compound	space group	case	method	remark	result
borophosphosilicate glass (BPSG) with 3 B and 2 P atoms per 14 Si atoms (Si28B6P4O75 cell)	-	reaction P-O + H2S → P-SH + H-O of one molecule with one P-O bond, one typical 1.59 Å bond, attacked P coordination: 4 O, leaving O coordination: 1 P + 1 Si, angle at leaving O: 129°, molecule adjacent, before reaction	r2SCAN+rVV10	the glass is a bond-switching model	distance from the attacked P to the leaving O 1.59 Å; distance from the attacked P to the molecule's S 3.70 Å; distance from the molecule's S to the transferred H 1.34 Å; distance from the leaving O to the transferred H 4.03 Å
hafnium disilicide (HfSi2)	Cmcm, orthorhombic	freestanding 0.55 nm thick membrane with (001) surface orientation, made, 3-layer slab	PBEsol on rescaled r2SCAN geometries	-	density of states at the Fermi level 0.528 states/(eV atom)
clean 2×2 adatom–rest-atom reconstructed Si(111)	-	etch step NF3(g) → F (on 1 Si) + NF2 (on 1 Si) (NF3 breaking its N-F bond), 1.54 nm² slab cell	r2SCAN+rVV10	-	zero-point correction to the activation barrier (from the adsorbed state) -0.03 eV; zero-point correction to the transition-state energy (relative to the separated reactants) -0.02 eV; zero-point correction to the adsorption energy before reaction 0.01 eV; zero-point correction to the reaction energy (from the separated reactants to the product) 0.02 eV
GeSe glass	-	reaction Ge-Se + NH3 → Ge-NH2 + H-Se of one molecule with one Ge-Se bond, for one 2.51 Å Ge–Se bond selected for low product energy, attacked Ge coordinated by 3 Se, leaving Se by 2 Ge, Ge–Se–Ge angle 101°	rev-vdW-DF2 on r2SCAN+rVV10 geometries	the same calculation in r2SCAN+rVV10 missed its lab check on reaction energies; a learned potential made the glass; other bonds change too; the attacked bond doesn't fully break	reaction energy (from the free gas and the empty glass, negative if favourable) 0.75 eV
the reaction CCHCHC* → CHCHC* + C* on Al-terminated Ni2Al3(10-11)	-	-	rev-vdW-DF2	-	C-C distance in the transition state (breaking bond) 2.33 Å; magnitude of the transition state's imaginary frequency (rigid slab) 267 cm-1; net Bader charge on the adsorbate in the transition state -4.74 e; zero-point correction to the forward barrier -0.06 eV
In-Ga-Zn oxide (amorphous, 3:2:1 metal atomic ratio)	-	O atom (neighbours In at 2.06 Å (which has 5 O), In at 2.07 Å (6 O), In at 2.14 Å (6 O)), quenched, defect-free, sample ID 5	LAK ΔSCF on r2SCAN geometries	not checked against measurements; a learned potential made the glass	core-level O 1s binding-energy shift (relative to its element's mean in the defect-free film) -0.69 eV
Al(CH3CH(CH2)CH3)3 adsorbed on Al-terminated RuAl(100) precovered with 1.2 dmbd per nm²	-	1.61 nm² cell, dmbd: 2,3-dimethylbutadiene	optB88-vdW//rev-vdW-DF2	the same calculation in rev-vdW-DF2 missed its lab check on clean surfaces	adsorption energy (negative if bound) -1.39 eV
h-BN	P63/mmc	Si on B's site, at the measured lattice, charge 0, spin 1/2, about C3v symmetry, nucleus: Si with 3 N at 1.69 Å, part of the defect and with the most spin	PBEsol on HSE06 geometries	the isotropic part lacks core polarization	isotropic ²⁹Si hyperfine coupling a -757 MHz; axial ²⁹Si hyperfine coupling b (A∥ = a + 2b) -57.2 MHz